Calculated properties

Hg$_{4}$SrF$_{12}$ [Im$\bar{3}$, no. 204] by r2SCAN -> theoretical bandgap energy 0.00 eV